Simulation summary

SiO<sub>2</sub>(101) (α-cristobalite, 4.9 single silanols/nm²), band of the Si-O stretch of O bonded to Hf and Si (mixed with the Hf-O stretch of O bonded to Hf and Si; motion of the slab's own bonds; one mode per cell) at the reacting site after the step O-HfCl3* + glycol → O-HfCl2(OCH2CH2OH)* + HCl (earlier: HfCl4 binds at O-H and loses Cl as HCl), 1.6 nm² supercell
functional: r2SCAN+rVV10
remark: not checked against measurements; the product may have lower forms
infrared intensity I<sub>⊥</sub> (per cell, field perpendicular to the surface plane): 290 km/mol